When RbCuH2 [Fd-3m] is calculated with r²SCAN shifted to the HSE06 gap, the direct absorption onset at α = 10 μm⁻¹ is 4.34 eV, the optical absorption coefficient for vertical transitions at a wavelength of 589 nm is 0.00 per μm and the ideal solar conversion efficiency of a 0.5 micron thick PV cell without phonon-assisted absorption is 0.3 %. When Sc3RhGaAl2Sn2 [Amm2] is calculated with r²SCAN, the E_form is -0.74 eV per atom. We ran r²SCAN on La₂PdPt [R3̄m] and found that its R(450 nm) is 37 %, its R(550 nm) is 52 %, its R(633 nm) is 77 % and its R(650 nm) is 76 %. When LaPt₃In₂ [Pnma] is calculated with r²SCAN, the La 5d partial density of states at the Fermi level per eV per La atom is 0.40, the La 4f partial density of states at the Fermi level per eV per La atom is 0.053, the Pt 5d partial density of states at the Fermi level per eV per Pt atom is 0.20, the In 5s partial density of states at the Fermi level per eV per In atom is 0.067 and the In 5p partial density of states at the Fermi level per eV per In atom is 0.28. We ran HSE on Tl₃Re₂NBr₁₀ [I4/mmm] and found that its computed minimum vertical gap between the valence and conduction bands is 1.83 eV. When Cs3TiF6 [Immm] is calculated with HSE, the magnitude of the largest Ti magnetic moment within atomic spheres is 0.72 Bohr magnetons. We ran r²SCAN+rVV10 on Hg₃ZrS₂Cl₆ [P3̄m1] and found that its shortest Hg–S distance is 2.41 Å and its shortest Zr–Cl distance is 2.47 Å. We ran r²SCAN on LaCoAl₃ [Pnma] and found that its E_form is -0.46 eV per atom.